crystal; symmetry; case; theory; remark; result
orthorhombic IrCo5Al6; Cmmm; -; HISS; -; density of states within about 0.4 eV of the Fermi level 0.227 states/eV per atom
cubic CaIn5O8; F-43m; lead incorporated on the indium sublattice (4-fold site), 1 in 20; HSEsol; -; density of states within about 0.4 eV of the Fermi level 0.070 states/eV per atom
hexagonal V2GaC; P6_3/mmc; molybdenum incorporated on the vanadium sublattice, 1 in 16; HSEsol; -; density of states within about 0.4 eV of the Fermi level 0.388 states/eV per atom
monoclinic BaYMnS4; P2_1/m; -; TM; -; "density of states within about 0.4 eV of the Fermi level 0.237 states/eV per atom; spin polarisation near the Fermi level 98.48 %; largest spin moment on one atom 3.337 μB"
L12 Fe3Ge; -; manganese incorporated on the germanium sublattice, 1 in 8; r²SCAN+rVV10; doubtful: the run may have ended in a false, metastable or unconverged electronic or spin state; "density of states within about 0.4 eV of the Fermi level 0.492 states/eV per atom; spin polarisation near the Fermi level -14.27 %; net spin moment of the cell 65.51 μB; largest spin moment on one atom 3.604 μB"
Zr3Sb4; I4/mmm; -; mBEEF; -; density of states within about 0.4 eV of the Fermi level 0.497 states/eV per atom
orthorhombic TaRh6Pt5; Cmmm; silver incorporated on the platinum sublattice (site 2 of 3), 1 in 15; r²SCAN; -; density of states within about 0.4 eV of the Fermi level 1.082 states/eV per atom
hexagonal Ni5Ge3; P6_3/mcm; -; r²SCAN; -; density of states within about 0.4 eV of the Fermi level 0.393 states/eV per atom
tetragonal TiRh5As; P4/mmm; neutral vacant arsenic site, 28-atom cell; r²SCAN; -; density of states within about 0.4 eV of the Fermi level 0.870 states/eV per atom
MgY2S3; P-3m1; neutral Y interstitial, 24-atom cell; r²SCAN; -; density of states within about 0.4 eV of the Fermi level 0.358 states/eV per atom
CaNiN; P42/mmc; Cu substituting for Ni, 1 in 8; DFT-LDA; -; "density of states within about 0.4 eV of the Fermi level 0.496 states/eV per atom; spin polarisation near the Fermi level -4.09 %; largest spin moment on one atom 0.407 μB"
rhombohedral Hf4Ti3CN6; R3m; -; TPSS; -; density of states within about 0.4 eV of the Fermi level 0.342 states/eV per atom
monoclinic Bi3SeS3; P2_1/m; -; mBEEF; doubtful; density of states within about 0.4 eV of the Fermi level 0.229 states/eV per atom
trigonal Zr6RuBi2; P31m; hafnium incorporated on the zirconium sublattice (14-fold site), 1 in 18; r²SCAN+SOC; -; density of states within about 0.4 eV of the Fermi level 0.849 states/eV per atom
tetragonal Ti3Ag4; I4/mmm; -; HSE; -; "density of states within about 0.4 eV of the Fermi level 0.357 states/eV per atom; spin polarisation near the Fermi level 0.26 %; largest spin moment on one atom 0.814 μB"
orthorhombic Lu3In5; Cmmm; -; HSE; -; density of states within about 0.4 eV of the Fermi level 0.444 states/eV per atom
tetragonal Ca2Ni3P4; P-4m2; neutral vacant nickel site (site 3 of 3), 36-atom cell; vdW-DF3-opt2; -; density of states within about 0.4 eV of the Fermi level 0.490 states/eV per atom
cubic Y4PdGa12; Im-3m; -; TM; -; density of states within about 0.4 eV of the Fermi level 0.268 states/eV per atom
TaMo2ReSe8; Pmm2; Nb substituting for Mo (site 2 of 2), 1 in 4; rev-vdW-DF2; -; "density of states within about 0.4 eV of the Fermi level 0.365 states/eV per atom; net spin moment of the cell 0.001 μB; largest spin moment on one atom 0.000 μB"
CrB-type MnB; -; -; r²SCAN+rVV10; -; "density of states within about 0.4 eV of the Fermi level 0.348 states/eV per atom; spin polarisation near the Fermi level 8.34 %; largest spin moment on one atom 2.213 μB"
orthorhombic NbRuRhPt; Pmmm; neutral vacant ruthenium site, 32-atom cell; HSE; -; density of states within about 0.4 eV of the Fermi level 0.386 states/eV per atom
CrB-type ScSi; -; sodium incorporated on the scandium sublattice, 1 in 14; DFT-LDA; -; density of states within about 0.4 eV of the Fermi level 0.538 states/eV per atom
LaB2C2; P4/mbm; -; PBEsol+D3(BJ); -; density of states within about 0.4 eV of the Fermi level 0.192 states/eV per atom
La7YCo3; P3; -; r²SCAN; -; density of states within about 0.4 eV of the Fermi level 1.018 states/eV per atom